DFT results

* Ca3Y (P4/nmm), (100) surface, 9.4 Å film: HISS WF 2.8 eV
* (311)-oriented cubic barium boride BaB6 surface (Pm-3m, #221), 5.1 Å thin film: PBEsol WF 3.2 eV; vs experiment: BaB6 (Pm-3m): work function = 3.45 eV (Richardson work function, thermionic emission)
* rutile WO2, point defect S_O, S doping level: 25%: PBEsol density of states N(E) averaged over approximately EF ± 0.4 eV 0.317 states/eV per atom
* tetragonal TiIrPt2 intermetallic (P4/mmm, #123), point defect Ti_Pt⁰, supercell of 32 atoms: r2SCAN+SOC density of states N(E) averaged over approximately EF ± 0.4 eV 0.510 states/eV per atom
* TaPd2 (Immm), Ti substituting for Pd, 1 in 18: PBEsol ΔE_sub 1.0 eV
* chalcopyrite ZnSnP2 (I-42d), Er substituting for Sn, 1 in 8: PBEsol (remark: doubtful) total magnetic moment per cell 2.679 Bohr magnetons, highest spin moment of any atom 2.659 Bohr magnetons
* B20 PdAl, point defect Ge_Pd, 1 out of 16: r2SCAN density of states N(E) averaged over approximately EF ± 0.4 eV 0.204 states/eV per atom
* Cd5S2Se3 (C2): r2SCAN+rVV10 V/N 27 Å3/atom
* Rh4PtAl5 (P4/mmm), (110) surface, 6.2 Å film: WC (remark: doubtful: it includes the strain energy of another functional's geometry) surface formation energy 2.0 J m⁻²
* Nb5Ni intermetallic, (010) thin film, parent-cubic {110} orientation, thickness of about 13 Å, with replacement of the outermost niobium by titanium: HISS+SOC calculated band gap 0.0 eV
* (100)-oriented orthorhombic Ag2GeS2Se surface (Cmc2_1, #36), 11.8 Å thin film: HSE12s electron affinity χ 4.1 eV
* rubidium sodium magnesium oxide RbNaMgO2, (001) thin film, approximately 9 Å thick, indexed in the ordered unit cell, with Cs on the outermost Rb sites: HSEsol+SOC calculated band gap 2.8 eV
* monoclinic In2Al4PAs5 (Cm, #8), point defect Si_As (site 3 of 5), 1 out of 15: r2SCAN calculated widest DOS gap near the Fermi level EF 1.366 eV, calculated E_LUMO − E_HOMO 0.000 eV
* orthorhombic yttrium scandium nitride YScN2 (Pmmm, #47), point defect V_Sc⁰ (site 2 of 2), 24-atom supercell, referenced to the pure elements: MACE-MPA-0+D3(BJ) (machine-learned potential) defect formation energy 9.4 eV
* hexagonal Mg3Ir3ZnGa2 intermetallic (P-62m, #189): PBEsol density of states N(E) averaged over approximately EF ± 0.4 eV 0.299 states/eV per atom
* full-Heusler Co2FeSi: PBEsol+DMFT highest long-lived on-site d-electron moment in the paramagnetic (PM) phase 2.521 Bohr magnetons, largest unscreened (instantaneous) d-shell local moment 2.726 Bohr magnetons